Calculated properties

According to G0W0 from r²SCAN, before the exciton, orthorhombic Ge2ON2 (Cmc2_1) has a computed band gap by G0W0, before the exciton of 5.07 eV. According to G0W0 from r²SCAN, before the exciton, HfSnO3 (R-3) has a computed band gap by G0W0, before the exciton of 4.11 eV. At the G0W0 from r²SCAN, before the exciton level, rutile SnO2 (P42/mnm) shows a computed band gap by G0W0, before the exciton of 3.42 eV. At the G0W0 from r²SCAN, before the exciton level, triclinic Tc2TlO8 (P-1) shows a computed band gap by G0W0, before the exciton of 3.83 eV.